First-principles data

X2-Lu2SiO5 [C2/c]
functional: r²SCAN
magnetic moment: 0.00 μ_B/atom

hafnium manganese antimonide (HfMnSb₂) [P3̄m1]
functional: GGA-PBEsol
magnetic moment: 0.81 μ_B/atom

Tl₂BiSbTe₄ [R3̄m]
functional: r2SCAN+rVV10
magnetic moment: 0.00 μ_B/atom

strontium niobium oxide (Sr₅Nb₄O₁₅) [P3̄c1]
functional: r²SCAN
magnetic moment: 0.00 μ_B/atom